Computed values

## KBa3Ru2O9 (space group #194)
MACE-MPA-0 (machine-learned potential) results
bulk modulus: 61 GPa

## PtNi6CuAl8 (space group #47), [001] axis strained by -1.5%, remaining dimensions unchanged
DFT-LDA results
mean distance to the nearest neighbour: 2.459 Å
shortest distance from Ni to its first shell of neighbours: 2.432 Å
longest distance from Ni to its first shell of neighbours: 2.463 Å